First-principles data

Formula, Space group, Case, Theory, Remark, Formation energy with Fermi level in mid gap [eV], Most stable charge with Fermi level in mid gap [e], Formation energy with Fermi level at valence band top (charge +1) [eV], Formation energy with Fermi level at valence band top (charge 0) [eV], Formation energy with Fermi level at valence band top (charge -1) [eV]
cubic Ga₇AlAs₈, No. 216, "tungsten-for-aluminum substitution, ordered alloy, elemental reference states for all atomic chemical potentials", DFT-HSE06, a hybrid suits this metal reservoir poorly; not checked against measurements, 3.89, 1, 3.15, 4.10, 5.50